{"formula": "Pca2_1 ZrO2 (101) slab in vacuum (8 cation layers)", "case": "polar axis c, with 1 NH3 taken up on each face per 37 Å² cell", "xc": "r²SCAN+rVV10", "remark": "not checked against measurements; it may have no barrier to the lower form; only metastable", "expansion (+) or contraction (−) of the 7–8 cation layer spacing relative to bulk (numbering starts at the face the polarization points toward) [%]": -8.5}